Simulation summary

When gaseous CoCp(PMe3) (name: (cyclopentadienyl)(trimethylphosphine)cobalt) is calculated with G0W0@ωB97X-D3(BJ)//ωB97X-D3(BJ) (remark: not checked against measurements), the binding energy of occupied level 25 counted down from the HOMO, degenerate levels counted once is 18.1 eV, the binding energy of occupied level 26 counted down from the HOMO, degenerate levels counted once is 21.6 eV, the binding energy of occupied level 27 counted down from the HOMO, degenerate levels counted once is 22.7 eV, the binding energy of occupied level 28 counted down from the HOMO, degenerate levels counted once is 24.5 eV and the binding energy of occupied level 29 counted down from the HOMO, degenerate levels counted once is 26.0 eV. We ran PBEsol on rutile-structured TiO2 with Bi-for-Ti and F-for-O substitutions (1 and 1, respectively, per 16-f.u. supercell) (most stable of the configurations tested, unstressed, P1 space group) (remark: not checked against measurements; the rutile cell can't hold a distortion that may lower it) and found that its calculated E_g is 1.68 eV. When a Zn atom (bonded to 4 O at 1.92 to 2.00 Å) (the 2nd highest in coupling of 3 such) in amorphous oxide of In and Zn in the atomic ratio 1:5 (non-defective cell, melt-quench realization 6) is calculated with LAK on r2SCAN geometries (remark: such values missed their lab check; a learned potential made the glass), the nuclear quadrupole coupling constant C_Q of ⁶⁷Zn is -13.0 MHz. When an In atom (bonded to 6 O; to 5 O without the defect; 2.87 Å from the defect) at interstitial H (charge -1; as a hydroxyl; nearest metals Zn at 2.5 Å, Zn at 2.7 Å, In at 2.8 Å, In at 2.8 Å and In at 2.9 Å) in amorphous oxide of In and Zn in the atomic ratio 5:1 is calculated with HSE06 on r2SCAN geometries (remark: such values missed their lab check, which had only other elements; a learned potential made the glass; it may ionize in a larger cell; metals trap two of the electrons, and in HSE06 such forms are almost never as stable as charge +1), the ¹¹⁵In NQCC (C_Q) is 320 MHz. When rhodium-site molybdenum in RhSi (space group Pnma) is calculated with optB86b-vdW on r2SCAN geometries (remark: not checked against measurements), the solution energy of Mo relative to bulk Mo and bulk Rh is 1.87 eV. When the reaction O-H* + SbI3 → O-SbI2* + HI (first ligand exchange) on α-cristobalite SiO2(101) with 4.9 single Si-OH groups per nm² (slab model with a 1.63 nm² lateral cell) is calculated with HSE06-D3(BJ)//r2SCAN+rVV10 (remark: r2SCAN+rVV10 missed its lab check on barriers; a higher saddle may lie on the way), the E_a from the adsorbed state is 1.00 eV, the transition-state energy relative to the separated reactants is -0.03 eV, the backward barrier from the adsorbed products is 0.15 eV and the energetic span δE, max(E_j − E_i) with state j after state i, desorption included is 1.34 eV. When an O atom (bonded to 1 In, 2 Ga and 1 Zn; 2.94 Å from the defect) at interstitial H (charge +1; as a hydroxyl; nearest metals Zn at 2.4 Å, Zn at 2.5 Å, In at 2.5 Å, Ga at 2.7 Å and In at 2.7 Å) in amorphous mixed oxide of indium, gallium and zinc in the atomic proportions 2:1:3 is calculated with HSE06 on r2SCAN geometries (remark: such values missed their lab check; a learned potential made the glass; includes a lasting rearrangement of the glass), the ¹⁷O NMR quadrupolar coupling parameter C_Q is 2.39 MHz. When 6-atom Zn nucleus on a Mo(110) substrate (most stable configuration found, no reaction with the surface) is calculated with PBEsol (remark: the same calculation in r2SCAN+rVV10 missed its lab check), the E_b/n relative to isolated adatoms (positive = attractive) is 0.24 eV, the detachment energy of one atom to an isolated adatom is 0.33 eV, the energy per atom relative to the bulk metal is -0.48 eV, the E_b/n relative to isolated gas-phase atoms (positive = bound) is 2.06 eV, the splitting energy into 4-atom + 2-atom adsorbed clusters is 0.49 eV and the splitting energy into 3-atom + 3-atom adsorbed clusters is 0.49 eV. When Cu replacing Al at the coincidence-site interface joining the (110) face of NiAl to the (110) face of body-centred cubic Ta (ground-state site, 1 solute atom / 0.70 nm², 2:3 surface-cell match, in-plane rotation 0°, strain in Ta 0.1% and 0.1%) is calculated with r2SCAN (remark: an idealized interface, with no sites tried inside the Ta), the distance from the Cu solute to the nearest Ni atom is 2.46 angstrom, the distance from the Cu solute to the nearest Ta atom is 2.68 angstrom, the distance from the Cu solute to the nearest Al atom is 2.81 angstrom, the q_Bader of the Cu solute is -0.30 e and the Voronoi polyhedral volume of the Cu solute atom is 13.0 Å3. When the reaction H2* → 2 H* on Si-terminated IrSi(011) (axes b < a < c) precovered with 8.9 Cl per nm² (slab area 1.57 × 10⁻¹⁴ cm² per cell) is calculated with RPBE//rev-vdW-DF2, the reverse activation barrier from the separately adsorbed products is 1.00 eV and the transition-state energy referenced to the vapor-phase reactant is 0.29 eV. We ran PBEsol on rescaled r2SCAN geometries on a freestanding (100) thin film (t = 1.68 nm) of PtSi (space group Pnma) (24 atomic layers thick, Si surface and Pt subsurface layers on each side, 0.96 Å apart before relaxation) (remark: this method missed its lab check on elements' work functions) and found that its work function Φ is 5.03 eV. We ran HSE06 ΔSCF on r2SCAN+rVV10 geometries on a Hf atom (in C4H13HfN2O; bonded to O and 2 N, and to 3 O of the surface) of the adsorbed product of the step O-Hf(NMe2)3* + H2O → O-Hf(NMe2)2(OH)* + HNMe2 (earlier: Hf(NMe2)4 binds at O-H and loses NMe2 as HNMe2) on hydroxylated h-La2O3(0001) with 10.0 OH nm⁻² (areal coverage of 0.83 per square nanometer) (remark: not checked against measurements; one of several forms of this termination; the surface is metastable, as it has a lower form; the product may have lower forms; a little less sure, as it converged slowly; less sure for a transition metal in a compound) and found that its Hf 4f7/2 binding energy shift relative to Hf bonded to 4 N in gas-phase Hf(NMe2)4 is -1.32 eV. When Fe_2 on single-layer WS2 (most stable configuration found, no reaction with the surface) is calculated with rev-vdW-DF2 (remark: the same calculation in r2SCAN+rVV10 missed its lab check; rests on an intact structure that is metastable against reacting with the surface), the E_b/n relative to isolated adatoms (positive = attractive) is 0.30 eV, the detachment energy of one atom to an isolated adatom is 0.59 eV, the energy per atom relative to the bulk metal is 2.78 eV and the E_b/n relative to isolated gas-phase atoms (positive = bound) is 2.25 eV. We ran PBEsol on r2SCAN geometries on vacancy-mediated rhodium diffusion in VN (space group P-6m2) (substitutional on the N site, paired with V_N) (remark: not checked against measurements; may not be converged with the cell's size; the host rearranges differently round the pair and the lone vacancy) and found that its solute–vacancy binding enthalpy at 0 K (positive when the pair is bound) is 1.41 eV. When a bilayer of WSSe (S-W-Se from the bottom) on WSSe (Se-W-S from the bottom) midway between AbA BcB and AbA CaC stacking (under a vertical pressure of 8 GPa, sites lettered from the bottom, anions in capitals) is calculated with HSE06-D3(BJ) on r2SCAN+rVV10 geometries (remark: not checked against measurements; sensitive to the layer spacing, which this method didn't relax), the energy (enthalpy) difference with respect to the AbA BcB configuration is 73.02 meV per unit cell. We ran r2SCAN+rVV10 on nitrogen-doped t-HfO2 (P42/nmc), anion-site dopant fraction 3.12%, compensating oxygen-vacancy fraction 1.56% of O sites (in its most stable orientation for a coherent match to the (111) plane of the polar polymorph under +2% biaxial strain, Hf32O61N2 supercell) (remark: this method missed its lab check; the tetragonal cell is distorted, and is tetragonal only on average) and found that its energy relative to the polar orthorhombic Pca2_1 film is 23.1 meV per formula unit. When P on S's site in free-standing monolayer MoS2 (2H) under 4% biaxial tension is calculated with r2SCAN+rVV10 (remark: the carrier is lower when delocalised; such values missed their lab check), the (0/+) defect level above the top of the valence band is -0.72 eV, the (0/+) defect level below the bottom of the conduction band is 1.60 eV and the Fermi-level position of the +1/0 charge-state transition, with the vacuum level as zero is -6.63 eV. When the reaction Ni(CH2CHCH2)(Cp)* → Ni(cyclo[CCHCHCHCH])(CH2CHCH2)* + H* on Ni/Si-terminated NiSi(111) precovered with 3.5 CH3 per nm² (slab area 1.16 × 10⁻¹⁴ cm² per cell) is calculated with RPBE//rev-vdW-DF2 (remark: the barrier may be far too high, as the path may not begin at the reactant's lowest pose; the layer rearranges into a higher form than its reference, and a lower one may exist; it binds differently on the clean surface), the ΔE_a,app (covered − clean), with gas-phase reference states is 1.37 eV. We ran r2SCAN+rVV10 on WCl5 on Si(110) terminated by one H atom per surface Si atom (undissociated, 0.80 molecules/nm²) (remark: not checked against measurements) and found that its adsorption energy (negative if bound) is -0.44 eV. When SrZrO3 perovskite with 2 Sc on Zr sites and 1 oxygen vacancy per 8 f.u. (lowest-energy configuration found, zero stress, space group Pm) is calculated with DD-PBE0 on r2SCAN+rVV10 geometries (remark: not checked against measurements), the calculated E_g is 5.06 eV. We ran rev-vdW-DF2 on the sublimation Hf2(acac)2(OiPr)6(s) → Hf2(acac)2(OiPr)6(g) (molecular solid, space group P-1, 1 formula unit in the primitive cell, assumed isostructural with the zirconium analog) (remark: this method missed its lab check on differences between like compounds; probably too high, as the crystal has no thermal expansion or disorder) and found that its sublimation entropy ΔS_sub at 298 K and 1 bar is 337 J/(mol K). We ran rev-vdW-DF2 on solid Mn(C7H11)(CO)3 (C7H11 has SMILES C=C(C)[CH-]C(=C)C) (molecular crystal, space group P21/m, Z = 2 in the primitive cell) (remark: this method missed its lab check on differences between like compounds; melting and decomposition are ignored; this method overstates metal-organics' vapor pressures, on average over tenfold; this functional's sublimation energies depend on the pseudopotentials) and found that its log10(p_vap/Pa) at 0 °C is -0.7, its log10(p_vap/Pa) at 25 °C is 0.6, its log10(p_vap/Pa) at 50 °C is 1.8, its log10(p_vap/Pa) at 100 °C is 3.6 and its T_sub at a vapor pressure of 1 Torr is 331 K. We ran r2SCAN on a Zn atom (bonded to 4 O; 3.59 Å from the defect) at an O vacancy holding one H (charge -1; as H on metal; the missing O was bonded to 1 Ga and 3 Zn; nearest metals Zn at 1.8 Å, Zn at 1.9 Å, Zn at 1.9 Å, Ga at 2.3 Å and Zn at 3.2 Å) in amorphous oxide of Ga and Zn in the atomic ratio 1:2 (remark: not checked against measurements; a learned potential made the glass; metals trap two of the electrons, and in HSE06 such forms are almost never as stable as charge +1; without the cell's charged background, about 0.2 eV higher per unit of positive charge; with the core hole its sign may differ) and found that its initial-state ΔBE(Zn 1s) vs. the Zn mean in the defect-free film is -0.14 eV and its initial-state chemical shift of the Zn 1s XPS binding energy from the same atom's defect-free value is -0.16 eV. We ran LC-ωPBE on a Si dangling bond (backed by two Si and one O) near the interface of HfO2 on Si(001) (0.4 Å into the Si from interface 1, the upper (001) face of Si against HfO2, total charge 0, reaction: Si• + HCl → Si-Cl + H) (remark: one path at one site in one model; the released atom ends up bonded, not free; an end point may not be fully relaxed; the path dips below its start; not checked against measurements) and found that its E_IS − E(DB⁰) − E(HCl, gas) is 1.26 eV. We ran ωB97X-D3(BJ) on the transition state of the gas-phase protolysis MoO2I2 + (CH3)3CNH2 → MoO2((CH3)3CNH)I + HI (S = 0 pathway) and found that its absolute value of the imaginary frequency is 907 1/cm and its sum of Hirshfeld charges on the atoms of the first reactant is -0.18 e. When Cr on Al's site in zinc-blende AlAs (space group F-43m) (net spin 3 μB at charge 0 and 4 μB at charge -1) is calculated with HSE06 + one-dimensional multiphonon theory (remark: from an extrapolated curve; other routes probably dominate; such values missed their lab check badly, and real capture can be far faster), the hole capture cross section by direct multiphonon emission at 300 K for the defect in charge state -1 is 2e-23 cm², the hole capture cross section by direct multiphonon emission at 450 K for the defect in charge state -1 is 1.5e-21 cm², the C_p (300 K, direct multiphonon capture, defect charge q = -1 before capture) is 2.4e-16 cm³/s and the local Arrhenius activation energy of the cross-section for capturing a hole at charge -1, near 300 K is 0.27 eV. We ran RPBE//rev-vdW-DF2 on the reaction Rh(hfac)(CO)2* → Rh(CO)2* + hfac* on Rh(211) precovered with 10.1 H per nm² (1.78 nm² cell, hfac: hexafluoroacetylacetonate) (remark: the barrier may be far too high, as the path may not begin at the reactant's lowest pose; DFT didn't follow the whole path) and found that its transition-state energy referenced to the vapor-phase reactant is 0.86 eV. We ran RPBE on a 4-atom Pd cluster on Al(111) (lowest form found, unreacted with the surface) (remark: the same calculation in r2SCAN+rVV10 missed its lab check; a larger cell may hold a lower, longer shape; rests on an intact structure that is metastable against reacting with the surface) and found that its E_b/n relative to isolated adatoms (positive = attractive) is 0.08 eV, its detachment energy of one atom to an isolated adatom is 0.10 eV, its E_b/n relative to isolated gas-phase atoms (positive = bound) is 3.79 eV and its splitting energy into 2-atom + 2-atom adsorbed clusters is 0.16 eV. We ran r2SCAN+rVV10 on a shorted capacitor of polar (Pca21) Hf0.5Zr0.5O2 (111) between Ir(111) electrodes (6 cation planes thick, ordered alloy, fcc Ir strained to fit the film, abrupt single-domain model, polarization counted from cubic fluorite, with 1/2 O removed and 1/2 F added for each outermost cation at its top interface) (remark: not checked against measurements) and found that its ΔΦ_Bn (mean of top and bottom interfaces, up minus down polarization) is 0.03 eV, its energy asymmetry between the polar states, E(P_up) − E(P_down) is -0.01 J/m² and its top-electrode voltage that equalises the energies of the two polarisation states (to first order) is 0.01 V. We ran r2SCAN+rVV10 on one H2O molecule in amorphous phase of MgSiO3 (at one cell's bottleneck, in a ring of 2 Mg, 5 Si and 7 O atoms, centred 1.65 Å from the nearest atom of the undisturbed glass, closest contact H to O 1.65 Å) (remark: a learned potential made the glass; for the intact gas, which may also react with the glass; a lower path may be missing) and found that its hop length d over the migration barrier is 2.1 angstrom, its max. net displacement of a matrix atom in the diffusion jump is 1.0 angstrom, its ΔE‡ for that one hop from the shallower to the deeper site (coarser settings) is 0.09 eV and its single-hop migration barrier from the deeper site (coarser settings) is 1.09 eV. We ran transition-state theory on r2SCAN+rVV10 on the reaction Si-C + HCl → Si-Cl + H-C of one molecule with one Si-C bond in hydrogen-free silicon oxycarbide glass with 9 atomic percent carbon (simulated as Si42C10O64) (local environment of one typical 1.89 Å bond: 3 O and 1 C around the attacked Si, 4 Si around the leaving C, whose remaining bonds make 107°, 114° and 117° with that bond) (remark: not checked against measurements; the glass is a bond-switching model; may be several orders of magnitude too high; rough, as the saddle's unstable mode wasn't resolved; no tunnelling or back reaction) and found that its lg k at 25 °C (rate constant k in s⁻¹, reactant molecule already beside the bond) is -17.1 and its reaction rate per bond at 25 °C in equilibrium with a gas reservoir at 1 bar (log10 of the value in s⁻¹) is -41.6. We ran r2SCAN on gallium-site iridium in zinc-blende GaAs (total spin moment of 2 μB in the 0 charge state and 3 μB in the -1 charge state) (remark: the spin is unsure; such energies were too low in their lab check) and found that its photon energy of vertical emission on electron capture at charge 0, if radiative is 0.13 eV, its optical ionization energy (vertical) for electron detrapping from charge -1 is 0.36 eV, its vertical emission energy for radiative hole capture at charge state -1 is 0.59 eV and its optical ionization energy (vertical) for hole detrapping from charge 0 is 0.83 eV.